crystal; space group; system; functional; remark; result
shorted MIM capacitor with a wurtzite Al0.67Sc0.33N(0001) dielectric and W(110) electrodes; -; 8 cation planes thick, ordered alloy with zigzag chains of the rarer cation, bcc W strained to fit the film, abrupt single-domain model, with 1/3 N removed for each outermost cation at its top interface, polarized toward the top interface; PBEsol on r2SCAN+rVV10 geometries; not checked against measurements; out-of-plane electric field in the film (negative when opposite to the polarization) 0.8 MV/cm
a free-standing (001) film of 6 cation layers cut from polar orthorhombic (Pca21) ZrO2; -; polar axis c, 1×2 cell, with 2 × (OH⁻ added on the positive face and H⁺ added on the negative face), doped with 1 Mg for Zr and 1 O vacancy per 53 Å² cell, dopants in the outermost cation layer at the polarization's negative face; PBEsol on r2SCAN+rVV10 geometries; "not checked against measurements; sensitive to the arrangement of H"; doping-induced shift of the vacuum level at the positive polar face relative to that at the negative polar face -1.00 eV
reactant adduct in the vapor-phase ligand-exchange step TaH2(CH3)Cl2 + BH3 → TaH3Cl2 + BH2CH3; -; spin singlet; PBE0-D3(BJ)//ωB97X-D3(BJ); not checked against measurements; relative enthalpy ΔH at 298 K (isolated reactants taken as zero) -175.3 kJ/mol
reaction AlH3(N(CH3)3)* → AlH2(N(CH3)3)* + H* on Al-terminated Al3Ta(110) precovered with 3.6 N(CH3)2 per nm²; -; surface cell area 1.4 nm²; r2SCAN+rVV10//rev-vdW-DF2; "the same calculation in rev-vdW-DF2 missed its lab check on clean surfaces' barriers; an adsorbed state may be short-lived; the layer rearranges into a higher form than its reference, and a lower one may exist; only an estimate, as no saddle converged; the top lies below the separated reactants or products"; activation energy (Ea) relative to the adsorbed reactant state -0.27 eV
(001) facet of monoclinic-phase HfO2, fluorinated to 7.6 bridging F per nm²; -; "surface Hf atom (bonded to 4 O and 2 F, and to N of the adsorbate; 1.0 Å below the adsorbate-free surface's top heavy atom) beside intact adsorbed N2H4, at a coverage of 0.95/nm²"; r2SCAN ΔSCF on r2SCAN+rVV10 geometries; "its lab check passed, but had no case like this; one of several forms of this termination; the surface is metastable, as it has a lower form; less sure for a transition metal in a compound"; "Hf 4f7/2 core-level shift with respect to the substrate line 0.12 eV; ΔBE_initial(Hf 4f7/2) vs. substrate peak -0.17 eV; Hf 4f7/2 final-state shift vs. the substrate line 0.29 eV"
pristine copper (111) substrate; -; "surface Cu atom (bonded to 9 Cu, and to N of the adsorbate; 0.3 Å above the adsorbate-free surface's top heavy atom) beside intact adsorbed trimethyl(pyrrolidino)silane, at a coverage of 0.67/nm²"; r2SCAN+rVV10; -; "Cu-Cu bond length (min) 2.53 Å; longest Cu–Cu bond length 2.70 Å; substrate–adsorbate bond distance d(Cu–N) 2.36 Å"
non-crystalline GeSe; -; reaction Ge-Se + NH3 → Ge-NH2 + H-Se of one molecule with one Ge-Se bond, at a representative 2.4 Å Ge–Se bond, attacked Ge coordinated by 4 Se, leaving Se by 2 Ge, Ge–Se–Ge angle 98°, before adsorption of the molecule; r2SCAN+rVV10; a learned potential made the glass; "Bader effective charge of the Ge being attacked 0.94 e; net Bader charge on the departing Se -0.54 e"
distorted form of the adsorbate-free c-TaN(100) surface; -; "C atom (bonded to 3 H and C; one of 8 alike) of intact adsorbed Ti(OiPr)4, at a coverage of 0.65/nm²"; r2SCAN+rVV10; "the thin slab distorts; the surface is metastable, as it has a lower form"; "d(C–H) 1.09 Å; interatomic distance between bonded C atoms 1.52 Å; perpendicular height above the outermost heavy atom of the adsorbate-free substrate 2.8 Å"
one H2O molecule on free-standing graphene with a trivacancy; -; dissociative adsorption, chemisorbed; HSE06-D3(BJ) on r2SCAN+rVV10 geometries; "bonds of the sheet break open; one such state, which may not be the lowest; the spin state depends on the k-mesh"; net magnetic moment 2 Bohr magnetons
TiSi; Pnma; Sc on the Si site, Δμi ≤ 0 and vacancy E_f ≥ 0 as the only bounds on the rich limits, no limits from other compounds; RPBE on r2SCAN geometries; not checked against measurements; "solution energy of Sc under Ti-rich conditions, relative to bulk Sc 1.85 eV; solution energy of Sc under Si-rich conditions, relative to bulk Sc 3.33 eV"
hydrogenated silicon-rich silicon nitride (SRN, a-SiN:H, H atomic fraction 13%) represented by Si52N56H16; -; one triplet O2 molecule, most stable site in a single supercell, center 2.36 Å from the nearest unperturbed host atom, shortest guest–host distance d(O–H) = 2.46 Å, static; r2SCAN+rVV10; "the glass is a bond-switching model; the search can miss sites where the gas takes an electron or reacts"; "sum of the net Bader charges of the molecule's atoms -0.08 e; spin population on the molecule normalised to that of the free molecule 0.97; internuclear distance of the molecule's bond 1.229 Å; max. atomic displ. (host atoms) 0.14 Å; strain energy stored in the glass 0.02 eV"
layered perovskite Sr5Ti4O13 (Ruddlesden-Popper) with 2 La and 2 Na in place of Sr for every 2 formula units; -; minimum-energy configuration among those examined, symmetry P1, at zero applied stress; r2SCAN+rVV10; "not checked against measurements; its symmetry isn't settled"; "average bond length at the Na sites 2.632 Å; shortest Na bond length 2.405 Å; effective co-ordination number of sodium 7.7; maximum displacement of sodium atoms from their ideal sites 0.12 Å; average bond length at the La sites 2.634 Å; shortest La bond length 2.456 Å"